r²SCAN gives Ag2Sb2MnSe6 [C2/m] a density of 6.240 g/cm³, a mean distance to the nearest neighbour of 2.705 Å, a lattice constant a of 6.850 Å, a lattice constant b of 11.73 Å, a lattice constant c of 7.000 Å and a β of the conventional cell of 110.7 °.

r2SCAN+D3(BJ) gives carbon disulfide [Pnma] a density of 1.623 g/cm³, a mean distance to the nearest neighbour of 1.552 Å, a lattice constant a of 8.404 Å, a lattice constant b of 6.521 Å, a lattice constant c of 5.684 Å and a mean distance from the S site to its first shell of neighbours of 1.552 Å. In experiments on CS2 (phase not stated), the density is 1.5539 g/cm³ (157.5 K).

r²SCAN predicts that Mo5Ru2 [C2/m] has a density of 10.65 g/cm³, a mean distance to the nearest neighbour of 2.655 Å, a lattice constant a of 12.34 Å, a lattice constant b of 2.750 Å, a lattice constant c of 6.824 Å and a β of the conventional cell of 113.4 °.

r²SCAN gives BeCu2F4 [I-42m] a density of 4.531 g/cm³, a mean distance to the nearest neighbour of 1.737 Å, a lattice constant a of 5.499 Å, a lattice constant c of 5.142 Å and a mean distance from the Cu site to its 4 nearest neighbours of 2.196 Å.

r²SCAN predicts that Sn3In5 [P4/mmm] has a density of 7.238 g/cm³ and a mean distance to the nearest neighbour of 3.284 Å.

r²SCAN predicts that ReNa3H6 [Fm-3m] has a density of 3.767 g/cm³, a mean distance to the nearest neighbour of 1.985 Å, a lattice constant a of 7.723 Å and a mean distance from the Na site to its first shell of neighbours of 2.610 Å.

GGA-PBEsol predicts that Pd2Y2O5 [P42/m] has a density of 7.117 g/cm³, a mean distance to the nearest neighbour of 2.071 Å, a lattice constant a of 6.363 Å, a lattice constant c of 5.424 Å and a mean distance from the Pd site to its 4 nearest neighbours of 2.009 Å.

r²SCAN gives ScMgS2 [R-3m] a density of 3.131 g/cm³, a mean distance to the nearest neighbour of 2.594 Å, a lattice constant a of 3.639 Å, a lattice constant c of 18.51 Å and a mean distance from the Mg site to its 6 nearest neighbours of 2.581 Å.

GGA-PBEsol gives Pb3ZrPd2 [Fmm2] a density of 11.78 g/cm³, a mean distance to the nearest neighbour of 2.850 Å, a lattice constant a of 5.854 Å, a lattice constant b of 9.593 Å, a lattice constant c of 9.297 Å and a mean distance from the Zr site to its 15 nearest neighbours of 3.340 Å.

GGA-PBEsol predicts that FeS2I [C2/m] has a density of 5.285 g/cm³, a mean distance to the nearest neighbour of 2.362 Å, a lattice constant a of 6.012 Å, a lattice constant b of 3.480 Å, a lattice constant c of 7.679 Å and a β of the conventional cell of 105.1 °.

r²SCAN predicts that Cu2Ni2Ir [Imm2] has a density of 12.26 g/cm³, a mean distance to the nearest neighbour of 2.478 Å, a lattice constant a of 2.595 Å, a lattice constant b of 3.594 Å, a lattice constant c of 12.69 Å and a mean distance from the Ir site to its 12 nearest neighbours of 2.579 Å.

r²SCAN gives CrRhTlO6 [P312] (remark: doubtful) a density of 7.224 g/cm³, a mean distance to the nearest neighbour of 1.942 Å, a lattice constant a of 5.078 Å, a lattice constant c of 4.687 Å and a mean distance from the Rh site to its 6 nearest neighbours of 1.947 Å.

rVV10 gives SnFI [Pnma] a density of 5.418 g/cm³, a mean distance to the nearest neighbour of 2.637 Å, a lattice constant a of 7.548 Å, a lattice constant b of 4.240 Å, a lattice constant c of 10.14 Å and a mean distance from the F site to its 3 nearest neighbours of 2.401 Å.

r²SCAN gives Al3Ag3Cu [R3m] a density of 7.045 g/cm³, a mean distance to the nearest neighbour of 2.697 Å, a lattice constant a of 2.874 Å, a lattice constant c of 46.26 Å and a mean distance from the Cu site to its 12 nearest neighbours of 2.755 Å.

HSE gives Pd2Mg2TeSeO12 [C2] a density of 5.633 g/cm³, a mean distance to the nearest neighbour of 1.894 Å, a lattice constant a of 10.33 Å, a lattice constant b of 8.620 Å, a lattice constant c of 4.973 Å and a β of the conventional cell of 118.5 °.

r²SCAN predicts that CoRuZrGe [P4/nmm] has a density of 9.357 g/cm³ and a mean distance to the nearest neighbour of 2.625 Å.

r²SCAN predicts that NiCo2Zr3Si3 [P3m1] has a density of 5.986 g/cm³, a mean distance to the nearest neighbour of 2.433 Å, a lattice constant a of 3.931 Å, a lattice constant c of 11.08 Å and a mean distance from the Zr site to its first shell of neighbours of 2.777 Å.

r²SCAN gives Zn3Au8 [C2/m] a density of 16.10 g/cm³, a mean distance to the nearest neighbour of 2.712 Å, a lattice constant b of 3.683 Å, a β of the conventional cell of 105.7 ° and a mean distance from the Zn site to its 12 nearest neighbours of 2.869 Å.

rev-vdW-DF2 predicts that ZrVSnSe6 [P3m1] has a density of 5.706 g/cm³, a mean distance to the nearest neighbour of 2.650 Å, a lattice constant a of 3.706 Å, a lattice constant c of 17.97 Å and a mean distance from the V site to its 6 nearest neighbours of 2.562 Å.

r²SCAN predicts that Hg5ZnS2Te4 [Cm] has a density of 7.345 g/cm³, a mean distance to the nearest neighbour of 2.619 Å, a lattice constant a of 22.92 Å, a lattice constant b of 4.452 Å, a lattice constant c of 7.720 Å and a β of the conventional cell of 109.4 °.

r²SCAN gives Cu3AsSe4 [Amm2] a density of 5.567 g/cm³ and a mean distance to the nearest neighbour of 2.388 Å. In the lab, Cu3AsSe4 (sphalerite) shows a density of 5.61 g/cm³ (experimental).

GGA-PBEsol predicts that SrRbSb [P63/mmc] has a density of 4.568 g/cm³, a mean distance to the nearest neighbour of 3.457 Å, a lattice constant a of 5.871 Å, a lattice constant c of 7.181 Å and a mean distance from the Rb site to its 14 nearest neighbours of 3.801 Å.

r²SCAN gives NiPdPtCo [P2/m] a density of 13.10 g/cm³, a mean distance to the nearest neighbour of 2.601 Å, a lattice constant a of 4.532 Å, a lattice constant b of 2.685 Å, a lattice constant c of 4.689 Å and a β of the conventional cell of 111.3 °.

r²SCAN gives Ta2AuCuAg4Te8 [I-4m2] a density of 6.795 g/cm³, a mean distance to the nearest neighbour of 2.676 Å, a lattice constant a of 9.093 Å, a lattice constant c of 12.27 Å and a mean distance from the Ta site to its 4 nearest neighbours of 2.688 Å.